DFT results

We ran r²SCAN+rVV10 on Cu(SCN)₂ [P1̄] and found that its theoretical density is 2.55 g cm⁻³, its decomposition energy ΔEd (compound minus competing phases) is 341 meV atom⁻¹ and its atomisation energy per atom is 4.81 eV/atom. Measurements on Cu(SCN)2 (P-1) find a density of 2.356 g/cm³.

We ran r²SCAN+rVV10 on InSb₂Te₄ [R3̄m] and found that its elongation of the Wulff shape is 1, its degree of flatness of the equilibrium particle shape is 1.936, its area fraction of the dominant facet family in the Wulff shape is 38 %, its mean specific surface energy of the Wulff polyhedron is 0.28 J/m2, its 5 nm particle formation energy is -0.113 eV/atom and its particle sphericity from the Wulff construction is 0.88.

We ran an optimally tuned hybrid (PBE-based, with a spin-orbit correction) on Mg₄ZnSe₅ [P3m1] and found that its calculated direct–fundamental bandgap difference (optimally tuned hybrid functional) is 0.00 eV.

We ran r²SCAN on V₈Ga [I4/mmm] and found that its average volume per atom is 14 Å³ per atom.

We ran HSE06 on Ag₈Hg₃Ge₄WO₁₆ [P1] and found that its calculated Eg is 0.7 eV.

We ran r²SCAN+rVV10 on Bi3TeS6 [P21/m] (no spin) and found that its average volume per atom is 26 Å³ per atom.

When Cu₂SnTeSe₂(101) surface [Imm2] is calculated with RPBE, the oxygen adsorption energy calculated with the RPBE functional is 1.60 eV, the DFT-RPBE CO adsorption energy is -0.50 eV and the DFT-RPBE adsorption energy of atomic oxygen minus that of CO is 2.09 eV.

When Sn₂SeS [Pmc2₁] is calculated with optB86b-vdW, the E_form is -0.5 eV/atom.

We ran r²SCAN on the (110) surface of Li2Sr3Sn5 [P4/mbm] and found that its r2SCAN-calculated energy of nondissociative adsorption of NH₃ is -0.79 eV.

When Na₃Au₃Bi₂ [R3̄m] is calculated with HSE06 with spin-orbit coupling, the calculated Eg is 0.0 eV.

When InAlTe₃ [Cc] is calculated with r²SCAN, the average volume per atom is 35 Å³ per atom.

We ran a learned potential, harmonic, on a structure that the potential relaxed and DFT didn't on Sr4Mg4Co3Sn(PO4)8 [P1] and found that its lowest Γ-point optical phonon frequency from a machine-learned potential (negative if imaginary) is 54 cm⁻¹, its ML-potential frequency of the top Gamma-point phonon excluding the LO shift is 1179 cm⁻¹, its lowest phonon frequency at cell-doubling wavevectors from a machine-learning potential (negative if imaginary) is 38 cm⁻¹, its wavenumber of the largest imaginary mode from a machine-learned force field (written as negative, 0 if absent) is 0 cm⁻¹, its MLIP maximum phonon frequency is 1186 cm⁻¹ and its average phonon frequency from a machine-learning interatomic potential is 461 cm⁻¹.

When CrAs [P6₃/mmc] is calculated with r²SCAN+rVV10, the E_form is -0.4 eV/atom.

When a neutral O vacancy in MgFe2O4 [Fd-3m] is calculated with r²SCAN+U, the total magnetic moment change ΔM upon vacancy formation is 2 Bohr magnetons.

We ran r²SCAN+rVV10 on K2AgVS4 [Fddd] and found that its theoretical density is 2.99 g cm⁻³, its decomposition energy ΔEd (compound minus competing phases) is -12 meV atom⁻¹ and its atomisation energy per atom is 3.89 eV/atom.

When the (112) surface of ThCoBC [P4/nmm] (no spin) is calculated with r²SCAN, the surface formation energy is 1.8 J/m2.

When AgAsO₃ [P1̄] is calculated with derived from a search for surface states (r²SCAN+rVV10), the fraction of the bulk semilocal band gap retained at the surface is 95 %.

When NdCoSi₂(150) surface [Cmcm] (no spin) is calculated with r²SCAN, the work function φ is 3.9 eV.

When Y3In [P63/mmc] (temperature: 300) is calculated with Boltzmann equation in PET-OMat, on a structure that the potential relaxed and DFT didn't (remark: without scattering by electrons or spins; metallic, and in good metals electrons carry most of the heat; the lattice part leaves out scattering by electrons, so may be too high), the average lattice thermal conductivity at 300 K from the Boltzmann transport equation with a machine-learned potential is 1.26 W/(m K), the lattice thermal conductivity along the most conductive direction at 300 K from the Boltzmann transport equation with a machine-learned potential is 1.53 W/(m K), the smallest principal value of the MLIP-based BTE lattice thermal conductivity tensor at 300 K is 1.12 W/(m K), the max-to-min anisotropy ratio of the phonon thermal conductivity at 300 K from BTE calculations with a machine-learned force field is 1.37, the isotopically pure mean κL at 300 K (MLIP, BTE) is 1.26 W/(m K) and the κL along a at 300 K (MLIP, BTE) is 1.12 W/(m K).

We ran r²SCAN on MnSiB(100) surface [P2₁/m] and found that its surface formation energy is 2.0 J/m2.

When CaLa4N4 [I4/m] is calculated with PBEsol (remark: the magnetic order is undecided), the total magnetic moment per atom is 0.1 Bohr magnetons per atom.

When Ni₃B(301) surface [Pnma] (no spin) is calculated with r²SCAN, the work function φ is 5.0 eV.

We ran r²SCAN on HfO₂ [Cc] (no spin) and found that its E_form is -3.8 eV/atom. As measured, HfO2 (monoclinic, P21/c) has a formation enthalpy of -1144.7 kJ/mol (298 K).

When UCo₂Ge₂ [C2/m] is calculated with r²SCAN, the bulk elastic modulus is 128 GPa.

We ran r²SCAN on Cd₅Al₂Te₈ [I4̄m2] and found that its ε_elec from r2SCAN is 7.30.

We ran r²SCAN+rVV10 on the (131) surface of Y2ZrPd3Al3 [Amm2] and found that its surface formation energy is 1.6 J/m2.

We ran r²SCAN on Pd₂PtP [Pnma] and found that its average volume per atom is 15 Å³ per atom.

When ThCr2Si2-type SrPd₂Sb₂ is calculated with r²SCAN+rVV10, the E_form is -0.8 eV/atom.

When Li₄TaO₅ [I4/m] is calculated with PBEsol, the average volume per atom is 9 Å³ per atom.

We ran PBEsol on Ba₈CaZn₇As₈F₈ [I4̄m2] and found that its bulk elastic modulus is 52 GPa.

We ran r²SCAN on YAl₂₆P₂₇(110) surface [F4̄3m] and found that its valence band maximum below the vacuum level is 6.0 eV.

We ran r²SCANh on ScIn₂₄Al₇N₃₂ [P1] and found that its calculated Eg is 1.5 eV.